Computed values

Within r2SCAN, polar orthorhombic (Pca21) ZrO₂ with Ge on 6.25% of the cation sites and Ti on 6.25% of the cation sites (zero stress, one Zr₂₈Ge₂Ti₂O₆₄ special quasirandom structure (SQS)) (remark: not checked against measurements; the polar phase is strongly distorted; uncertain, as one strain is very soft) is found to have a B_VRH of 166 GPa and a shear modulus G (VRH) of 65 GPa.